DFT results

- trigonal C2SiSn (space group P3m1), neutral carbon self-interstitial (C_i), 36-atom cell: RPBE net spin moment of the cell 2 μB, largest spin moment on one atom 0.702 μB
- trigonal MnSe2Zn (space group P-3m1): MACE-MPA-0 (machine-learned potential) volume 19.9 Å³/atom
- B2 HfRu (space group Pm-3m), (110) surface, 6.8 Å film: LDA calculated band gap 0.00 eV
- orthorhombic MoN2W (space group Imm2), (100) facet, 5.7 Å film: optB88-vdW work function 4.78 eV